| compound | case | functional | remark | GSF energy [mJ/m²] |
|---|---|---|---|---|
| the midpoint of the slip by 1/6[11-2] on (111) in a random fcc Al0.917Ga0.083 alloy | without segregation | RPBE on r²SCAN geometries | not checked against measurements | 128 |
| disordered bcc W₀.₈₃₃Ti₀.₁₆₇ alloy slipped on (110) by half the Burgers vector 1/2[11̄1] | in the absence of segregation | PBEsol on r²SCAN geometries | not checked against measurements | 1686 |